Q: What does AM05 give for Ti6Ru2Zn3Cd (I4mm) (remark: doubtful: it includes the strain energy of another functional's geometry)?
A: The energy of mixing from Ti3RuZn2 and Ti3RuCd2 in the P4/mmm structure is 15.78 meV/atom.